[ωB97M-V//ωB97X-D3(BJ)] the gas-phase dissociation Ir(CO)(PH3)⁺ → Ir(CO) + PH3⁺ (remark: not checked against measurements; includes a large, rough spin-orbit shift): reaction energy for dissociation at 0 K = 3.93 eV
[DFT-LDA] polar orthorhombic (Pca21) ZrO2 with Tm on 12.5% of the cation sites and compensating vacancies on 3.12% of the O sites, stress-free, one quasi-random Zr28Tm4O62 cell (remark: not checked against measurements; the polar phase is strongly distorted): unit-cell edge length a = 5.191 Å, lattice constant b = 5.059 Å, unit-cell edge c = 5.077 Å
[r²SCAN+rVV10] a-HfO₂ (6.7 OH/nm²), reaction O-H* + HfCl4 → O-HfCl3* + HCl at a full inhibitor layer of aniline (bound by aniline + OH* → C6H6N* + H2O; 4.2 per nm²), less one molecule per cell,, 1.19 nm² supercell (remark: not checked against measurements; from a constrained structure, not a true saddle; one patch of a glass that a learned potential made; the top may be a constrained point on the way into the layer): TS energy relative to separated reactants = -0.46 eV, change in transition-state energy on inhibition, inhibited minus uninhibited, most favourable site on each surface = 1.19 eV
[RPBE//r²SCAN+rVV10] (2×1) phase of Cl-covered Si(001), reaction Si2H6(g) + Cl* → SiH3* + SiH3Cl(g) (exchange with a surface group; the two bonds swap partners) at a surface Si atom, 2.36 nm² surface cell (remark: not checked against measurements): precursor-state adsorption energy before reaction (negative = bound) = 0.13 eV, net reaction energy including product desorption, from separated reactants to separated products = -0.12 eV, pre-desorption reaction energy, from separated reactants to adsorbed products = 1.06 eV
[ωB97M-V//ωB97X-D3(BJ)] the gas-phase insertion SiHCl3 + SiF2 → SiHCl2SiClF2: quantum tunnelling correction factor at 100 °C from the Eckart model for the highest transition state = 1, quantum tunnelling correction factor at 200 °C from the Eckart model for the highest transition state = 1, quantum tunnelling correction factor at 300 °C from the Eckart model for the highest transition state = 1, quantum tunnelling correction factor at 400 °C from the Eckart model for the highest transition state = 1
[r²SCAN+rVV10] Gd-doped m-Hf₀.₅Zr₀.₅O₂ (P21/c), 6.25 cat% Gd, with 1.56% compensating O vacancies, Hf₁₅Zr₁₅Gd₂O₆₃ SQS supercell, one configuration, matched to the polar phase's (001) plane at -1% biaxial strain, own lowest-energy orientation (remark: not checked against measurements): ΔE vs. polar Pca21 film = -11.3 meV per formula unit
[DD-PBE0] N_O defect in a-In-Zn-O (In/Zn = 1/5), at the oxygen site with four zinc nearest neighbours at 1.96, 1.99, 2.01 and 2.09 Å prior to defect formation (remark: a learned potential made the glass; not checked against measurements, and a related check on crystals missed; one site in one model): (+/-) thermodynamic transition level below the conduction band edge = 0.85 eV, (+/-) thermodynamic transition level above the valence band edge = 1.99 eV
[HSE06 hybrid DFT] wurtzite gallium mononitride (space group P6₃mc), substitutional Ag impurity at the Ga site (Ag_{Ga}), lowest-energy configuration for each charge state (remark: not checked against measurements): ΔE^f (q = 0, hydrostatic, ΔV/V_0 = -1.5%) = 138 meV, ΔE^f (q = 0, hydrostatic, ΔV/V_0 = +1.5%) = -136 meV, E_form(ε_biax = +2%) − E_form(ε_biax = 0), (001) plane, q = 0 = -337 meV, change in defect formation energy at -1% strain under uniaxial stress along [100] for charge state 0, most favorable orientation = 22 meV, change in defect formation energy at +1% strain under uniaxial stress along [100] for charge state 0, most favorable orientation = -93 meV